DFT results

Crystal  Symmetry  System  Method  Remark  Result
(11-20)-oriented CrSi surface  P63/mmc  thickness t = 6.2 Å  DFT (LDA)  doubtful  average DOS within approximately ±0.2 eV of the Fermi level 0.933 states/eV per atom
(110)-oriented CoFe surface  Pm-3m  thickness t = 9.9 Å  DFT-PBE  -  average DOS within approximately ±0.2 eV of the Fermi level 0.705 states/eV per atom; degree of spin polarisation around E_F -61.86 %; largest on-site spin moment 2.764 μB
(100)-oriented TaW2 surface  Fmmm  thickness t = 8.0 Å  DFT-PBEsol  doubtful: the cells may differ in a second way, such as a distortion that only some of them made, so their differences needn't come from the stated change  average DOS within approximately ±0.2 eV of the Fermi level 0.982 states/eV per atom
ScNbS2Se2  C2/m  freestanding sheet, number of layers: 2  vdW-DF-C09  -  average DOS within approximately ±0.2 eV of the Fermi level 0.176 states/eV per atom
PtNiSi  P3m1  -  r2SCAN+rVV10  -  average DOS within approximately ±0.2 eV of the Fermi level 0.377 states/eV per atom
LuS  -  (001)-oriented slab, ~11 Å thick, outermost Lu replaced by Zr  DFT-r2SCAN  -  average DOS within approximately ±0.2 eV of the Fermi level 0.507 states/eV per atom
ZrHfN2  P4/mmm  -  DFT (LDA)  -  average DOS within approximately ±0.2 eV of the Fermi level 0.293 states/eV per atom; ⟨v_F⟩ 10.72 10⁵ m/s
LaCuAl3  I4mm  -  DFT-r2SCAN  -  average DOS within approximately ±0.2 eV of the Fermi level 0.262 states/eV per atom
(11-20)-oriented AuCuSn2 surface  P312  thickness t = 11.0 Å  DFT (LDA)  -  average DOS within approximately ±0.2 eV of the Fermi level 0.440 states/eV per atom
(101)-oriented ThCr2Si2-type BaRu2As2 surface  I4/mmm  thickness t = 11.8 Å  DFT-PBEsol  -  average DOS within approximately ±0.2 eV of the Fermi level 0.668 states/eV per atom
InBPAs  P3m1  -  DFT-PBEsol  -  average DOS within approximately ±0.2 eV of the Fermi level 0.082 states/eV per atom
delta-WN  P-6m2  (11-20) surface, 5.7 Å film  DFT-r2SCAN  -  average DOS within approximately ±0.2 eV of the Fermi level 0.211 states/eV per atom